First-principles data

- (100)-oriented Ga3In2As2Sb3 surface (space group Imm2, orthorhombic), film 8.6 angstroms in thickness: rev-vdW-DF2 electron affinity χ 4.16 eV
- MgZnO2, (001) film, about 12 Å thick ({110} on the underlying cubic axes): HSE06@PBE theoretical Eg 2.89 eV
- MnBaS2O8 (space group P321, trigonal), Li_i (q = 0), supercell size: 36 atoms, reference: pure elements: HSE06 (remark: doubtful: it includes the strain energy of another functional's geometry) E_f 1.72 eV
- (101)-oriented Cu2Pd3 surface (space group P4/mmm, tetragonal), film 10.8 angstroms in thickness: r2SCAN work function 4.80 eV
- SnCuGd3S7 (space group P6_3, hexagonal), Va_Gd (q = 0), 24-atom supercell: r2SCAN total magnetic moment per cell 34.08 Bohr magnetons, largest local magnetic moment (spin contribution) 6.769 Bohr magnetons
- (11-20)-oriented ordered InP0.25Sb0.75 surface (space group R3m, rhombohedral), film 6.7 angstroms in thickness: r2SCAN+D3(BJ) ionization energy 4.96 eV
- (10-10)-oriented Al2Pt2MgCa surface (space group P-3m1, trigonal), film 7.6 angstroms in thickness: LDA mean density of states in a window of roughly ±0.2 eV centred on EF 0.446 states/eV per atom
- In2Pt2Sr (space group P2_1/m, monoclinic): PBEsol mean density of states in a window of roughly ±0.2 eV centred on EF 0.481 states/eV per atom